| Crystal | Symmetry | Theory | Computed bandgap energy [eV] |
|---|---|---|---|
| orthorhombic Hf3Sc2In3 | Immm | HSE03 | 0.00 |